Q: What does DFT (PBEsol) give for a neutral K interstitial in K2TaNbO6 (space group P4/mmm) (30-atom cell, from the pure elements) (remark: doubtful: it includes the strain energy of another functional's geometry)?
A: The formation energy is 4.30 eV.